Calculated properties

BaAg2 in P6/mmm, (11-20) surface, 9.6 Å film; HSE12 (remark: doubtful: it includes the strain energy of another functional's geometry); surface energy: 0.59 J/m²
cesium thallium copper chloride CsTlCu2Cl4 in I222, (010) slab, t_film = 7.9 Å; PET-OMAD-S+D3(BJ) (machine-learned potential); surface energy: 0.25 J/m²
intermetallic HfTi2Al4 (101) in I4/mmm, t_film = 16.6 Å; r²SCAN; surface energy: 1.86 J/m²
intermetallic NbWMo4 (100) in Cmm2, t_film = 9.5 Å; GGA-PBEsol; surface energy: 3.62 J/m²
potassium gold phosphide K5AuP2 in R-3m, (11-20) slab, t_film = 5.6 Å; vdW-DF2 (remark: doubtful: it includes the strain energy of another functional's geometry); surface energy: 0.43 J/m²
intermetallic MgRh2 (10-10) in P63/mmc, t_film = 13.2 Å; GGA-PBEsol; surface energy: 1.81 J/m²
intermetallic NbRh2Zn (100) in I4/mmm, t_film = 4.0 Å; optB88-vdW (remark: doubtful: it includes the strain energy of another functional's geometry); surface energy: 2.22 J/m²
Fe4PtPd2Ni3 in P4mm, (110) surface, 3.7 Å film; PET-OMat-S (machine-learned potential); surface energy: 2.02 J/m²
AgBiSF2 in Cmcm, (100) surface, 7.6 Å film; r²SCAN; surface energy: 0.26 J/m²
vanadium tungsten silicide V2WSi2 in P4/mbm, (100) slab, t_film = 19.3 Å; PET-OMAD-S (machine-learned potential); surface energy: 2.60 J/m²
Te (tellurium) in P212121, (010) slab, t_film = 12.7 Å; r²SCAN; surface energy: 0.18 J/m²
intermetallic Sc3Ru2Ir (10-10) in P-3m1, t_film = 3.9 Å; HSEsol (remark: doubtful: it includes the strain energy of another functional's geometry); surface energy: 2.26 J/m²
scandium iron silicide ScFeSi in P4/nmm, (100) slab, t_film = 11.7 Å; r²SCAN (remark: doubtful); surface energy: 1.86 J/m²
Ti8C3N2 (110) in C2/m, t_film = 15.4 Å; LDA (remark: doubtful: it includes the strain energy of another functional's geometry); surface energy: 2.79 J/m²
intermetallic Ta4NbMo5 (101) in P4/mmm, t_film = 9.4 Å; r2SCAN+SOC (remark: doubtful: it includes the strain energy of another functional's geometry); surface energy: 3.37 J/m²
intermetallic RuNi4 (110) in I4/m, t_film = 11.9 Å; r²SCAN; surface energy: 2.72 J/m²
intermetallic TaRu3 (0001) in P63/mmc, t_film = 4.3 Å; GGA-PBEsol; surface energy: 2.58 J/m²
intermetallic Ba2IrPdIn4 (010) in Amm2, t_film = 9.0 Å; r²SCAN; surface energy: 0.86 J/m²
intermetallic Pd2In (110) in C2/m, t_film = 7.4 Å; PET-OMAD-S (machine-learned potential); surface energy: 1.50 J/m²
Pb2CGe in R3m, (11-20) surface, 4.0 Å film; r²SCAN (remark: doubtful: it includes the strain energy of another functional's geometry); surface energy: 0.46 J/m²
W2GeSi3 (001) in P21/m, t_film = 7.9 Å; HSE03+SOC (remark: doubtful: it includes the strain energy of another functional's geometry); surface energy: 2.46 J/m²
manganese iron sulfide MnFeS3 in P21/m, (010) slab, t_film = 9.7 Å; GGA-PBEsol (remark: doubtful); surface energy: 0.66 J/m²
Al5NP3As (010) in Imm2, t_film = 5.7 Å; HSE06 (remark: doubtful: it includes the strain energy of another functional's geometry); surface energy: 1.01 J/m²
V5Al4 in I4/mmm, (110) surface, 12.2 Å film; HISS (remark: doubtful: it includes the strain energy of another functional's geometry); surface energy: 2.06 J/m²
intermetallic Rh3Cu4 (110) in I4/mmm, t_film = 7.5 Å; LDA (remark: doubtful: it includes the strain energy of another functional's geometry); surface energy: 2.69 J/m²
delafossite ScCuO2 (11-20) in R-3m, t_film = 6.4 Å; r²SCAN; surface energy: 1.15 J/m²
intermetallic AuCu2In4 (100) in C2/m, t_film = 10.7 Å; GGA-PBEsol; surface energy: 1.00 J/m²
Co2V2O7 (cobalt pyrovanadate) in C2/m, (010) slab, t_film = 4.2 Å; SevenNet-0 (machine-learned potential); surface energy: 0.59 J/m²
Mg5Y in P4/mmm, (101) surface, 10.0 Å film; r²SCAN; surface energy: 0.94 J/m²
magnesium zirconium nitride MgZr3N4 in I4/mmm, (100) slab, t_film = 9.0 Å; MACE-MPA-0 (machine-learned potential); surface energy: 1.34 J/m²
intermetallic Y3Sc2 (11-20) in R-3m, t_film = 6.8 Å; GGA-PBEsol; surface energy: 1.22 J/m²
HfPo (11-20) in P63/mmc, t_film = 7.4 Å; r²SCAN; surface energy: 0.54 J/m²